| Crystal | Space group | Theory | ΔE(VB1–VB2) [eV] |
|---|---|---|---|
| elpasolite AlH6K2Na | - | r2SCAN meta-GGA | 1.28 |
| Cs2O6PtTe | P-3m1 | r2SCAN meta-GGA | 0.00 |
| Br3Ca3N | P21/m | r2SCAN+rVV10 | 0.00 |
| BrO3ScSe | Pnma | r2SCAN meta-GGA | 0.00 |
| C13H13BrN2O4 | P-1 | r2SCAN+rVV10 | 0.00 |
| AgHgSbSe2 | P21/m | r2SCAN+rVV10 | 0.96 |
| AuCl3Tl | C2/m | r2SCAN+rVV10 | 0.35 |
| Na4CdP2 | R-3m | r2SCAN+rVV10 | 0.00 |
| matlockite-type strontium fluoroiodide | - | r2SCAN+rVV10 | 0.00 |
| O8ScV2Y | I-4m2 | r2SCAN meta-GGA | 0.11 |
| Cs5CuP2 | P63/mmc | r2SCAN+rVV10 | 0.00 |
| KRbSe3Sn | P-1 | r2SCAN+rVV10 | 0.03 |
| F8In2Mg | C2/m | r2SCAN meta-GGA | 0.04 |
| Ag2HgS2Se2Sn | C2 | r2SCAN+rVV10 | 0.01 |
| MgAgAs-type AuScSn | - | r2SCAN meta-GGA | 0.00 |
| K2Na2Sm4Ta2O13 | C2/c | r2SCAN meta-GGA | 0.00 |